bare TiN (100) substrate, surface Ti atom (bonded to 5 N, and to O of the adsorbate; 0.1 Å below the adsorbate-free surface's top heavy atom; one of 3 alike) beside intact adsorbed Si(OEt)4, coverage 0.86 × 10¹⁴ cm⁻² / r2SCAN+rVV10 / shortest Ti–N bond length: 2.04 angstrom / Ti-N bond length (max): 2.22 angstrom / distance from surface Ti to the bonded O atom of the adsorbate: 2.10 angstrom